DFT results

formula  system  theory  remark  C_Q (e²qQ/h) of ¹⁷O [MHz]
melt-quenched amorphous InGaZnO4 (quench rate 3 K/ps)  O atom (bonded to 2 In, 1 Ga and 1 Zn; 3.19 Å from the defect) at interstitial H (charge +1; as a hydroxyl; nearest metals Ga at 2.3 Å, Ga at 2.4 Å, In at 2.6 Å, Ga at 3.0 Å and Ga at 3.0 Å)  HSE06 on r2SCAN geometries  such values missed their lab check; a learned potential made the glass  3.10